1. 3R-tungsten diselenide (R3m): HSE06+D3(BJ) calculated minimum direct band gap 2.043 eV; vs experimental value: WSe2 (2H, P63/mmc): smallest direct gap 1.78 eV (single crystal, 117 K, A exciton series limit, n = 2 to 5, thickness above 200 nm, exciton absorption series)
2. BaSrTe2 (barium strontium telluride) (R-3m): SG4 min. optical phonon freq. at Γ (imag. as negative) 81.37 1/cm, average high-frequency dielectric constant 6.399, long-wavelength index of refraction (isotropic average) 2.530, linear birefringence (e-ray index minus o-ray index) 0.007
3. ZnIn2TiO6 (zinc indium titanium oxide) (R3), -4.5% [0001] uniaxial strain, lateral dimensions fixed: vdW-DF-cx strain-induced change in total energy 15.14 meV atom⁻¹, tension-positive uniaxial stress -9.239 GPa
4. intermetallic Ta4Au (Fmmm), (010) biaxial strain, ε∥ = -3%, ε⊥ = 0: EAM (force field) (remark: doubtful: it relaxed to a cell whose proportions differ from the given one's by over 8%; without LO-TO splitting) top zone-centre optical mode 186 1/cm
5. TaSiP2 (Amm2): PET-OMAD-S (machine-learned potential) volume per atom 15.3 Å³ per atom
6. Sr2N2H (C2/c): HSE density of states within about 0.4 eV of the Fermi energy 0.193 states/eV per atom
7. Zr5C2N3 (P-6m2), at the lattice parameters of Nb5C2N3: GGA-PBEsol calculated E_gap 0.00 eV
8. β-cobalt pyroarsenate (C2/m), pressurized to 15 GPa: r²SCAN largest on-site spin moment 2.622 μB